Simulation summary

r²SCAN run on pentaniobium trisilicide (I4/mcm), at T = 600 K finished: cubic force at classical thermal amplitudes (% of harmonic) = 17, percentage contribution of four-phonon processes to the scattering of heat-carrying phonons = 7, tunnelling contribution as a percentage of thermal conductivity = 5
r²SCAN+rVV10 run on MgCr₂Te₄ (Fd3̄m), at T = 600 K finished: cubic force at classical thermal amplitudes (% of harmonic) = 25, percentage contribution of four-phonon processes to the scattering of heat-carrying phonons = 13, tunnelling contribution as a percentage of thermal conductivity = 3